Simulation summary

At the ωB97M-V/SMD//B3LYP-D4 level, the oxidative attack of H2O2 on the Si–Ge bond of the Si(GeH3)(OH)2–GeH3 cluster model of SiGe in water (2 further explicit waters, etchant at 1 mol/L, multistep oxidation) (remark: this method missed its lab check; a lower path may exist; ωB97M-V's barriers for Ge and SiGe are far above those from measured etch rates) shows a Gibbs energy barrier at 25 °C (largest rise from the reactants or any minimum reached first) of 101.0 kJ/mol, a log10 of the Eyring rate per bond in s⁻¹ (25 °C, 1 mol/L of etchant) of -4.9 and a log10 of the second-order Eyring rate constant per bond in L mol⁻¹ s⁻¹ (25 °C, dilute limit) of -4.9. According to LC-ωPBE-D3(BJ)/SMD//B3LYP-D4, H3PO4-mediated Zr–O bond scission in the ZrO2 model cluster Zr(OH)F2-OZr(OH)3 in water (3 further explicit waters, etchant at 1 mol/L, a path on which the metal first binds the new group) (remark: this method missed its lab check; the metal has fewer neighbors than in many solids, so may react far more easily than its film; the metal may hold too few waters; ωB97M-V's barriers on metals are below measured ones; forms with a further bridge, which can be much lower, were left out) has a Gibbs energy barrier at 25 °C (largest rise from the reactants or any minimum reached first) of 49.2 kJ/mol and a log10 of the Eyring rate per bond in s⁻¹ (25 °C, 1 mol/L of etchant) of 4.2. According to LC-ωPBE-D3(BJ)/SMD//B3LYP-D4, bond-breaking attack by aqueous H2O2, whose O–O bond stays intact, on the Hf–O bond of the Hf-silicate model cluster HfF3–OSi(OH)3 (3 further explicit waters, etchant at 1 mol/L, a path on which the metal first binds the new group) (remark: this method missed its lab check; B3LYP-D4 and ωB97M-V disagree, so the saddle may be misplaced; the metal has fewer neighbors than in many solids, so may react far more easily than its film; the metal may hold too few waters; ωB97M-V's barriers on metals are below measured ones; forms with a further bridge, which can be much lower, were left out) has a Gibbs energy barrier at 25 °C (largest rise from the reactants or any minimum reached first) of 45.8 kJ/mol and a log10 of the Eyring rate per bond in s⁻¹ (25 °C, 1 mol/L of etchant) of 4.8. According to r²SCAN-D4/SMD//B3LYP-D4, Si–H bond cleavage by water, assisted by aqueous NH3, in Si(SiH3)2(OH)-H (a cluster model of Si) (3 further explicit waters, etchant at 1 mol/L, associative path) (remark: this method missed its lab check; rough, as its top isn't a saddle) has a Gibbs energy barrier at 25 °C (largest rise from the reactants or any minimum reached first) of 58.7 kJ/mol and a log10 of the Eyring rate per bond in s⁻¹ (25 °C, 1 mol/L of etchant) of 2.5.